Calculated properties

At the optPBE-vdW level, a neutral He interstitial in MgLaCu2Ga2 (C2/m) (24-atom cell) shows a density of states N(E) averaged over approximately E_F ± 0.4 eV of 0.502 states/eV per atom.

At the WC level, a Nb-for-Ta substitution in WC-type tantalum mononitride (25% Nb-doped) shows a density of states N(E) averaged over approximately E_F ± 0.4 eV of 0.088 states/eV per atom.

At the HSE03 level, Sr2Au4AgGa3 (C222) shows a density of states N(E) averaged over approximately E_F ± 0.4 eV of 0.380 states/eV per atom.

According to r2SCAN+rVV10, NbPt₂ (Immm) has a density of states N(E) averaged over approximately E_F ± 0.4 eV of 0.521 states/eV per atom.

At the DFT-HSE06 level, neutral Mg on the Al site in Mg₃Pd₄Al₂ (P3̄m1) (36-atom simulation cell) shows a density of states N(E) averaged over approximately E_F ± 0.4 eV of 0.320 states/eV per atom.

At the DFT-r2SCAN level, neutral interstitial C in Mg₃RhAg (Cmcm) (30-atom simulation cell) shows a density of states N(E) averaged over approximately E_F ± 0.4 eV of 0.374 states/eV per atom.

At the rVV10 level, a neutral Se interstitial in WMo₂VSe₈ (P3m1) (36-atom simulation cell) shows a density of states N(E) averaged over approximately E_F ± 0.4 eV of 0.226 states/eV per atom, a near-E_F spin polarization of -21.93 %, a total spin moment per cell of 2.553 Bohr magnetons and a largest local spin magnetic moment μ_spin of 0.785 Bohr magnetons.

At the DFT-r2SCAN level, Ti₃InO (Cmcm) shows a density of states N(E) averaged over approximately E_F ± 0.4 eV of 0.602 states/eV per atom.